NpAl3 (space group Pm-3m) | r²SCAN (remark: not the ground state) | magnetic moment 0.89 μB/atom
hexagonal MoClI3 (space group No. 186) | r2SCAN+D3(BJ) | magnetic moment 0.40 μB/atom
orthorhombic MnFe5PtPd (space group No. 38) | GAM (remark: doubtful: it relaxed to a cell whose proportions differ from the given one's by over 8%) | magnetic moment 2.44 μB/atom
hexagonal CaCo5 (space group No. 191) | BEEF-vdW | magnetic moment 1.31 μB/atom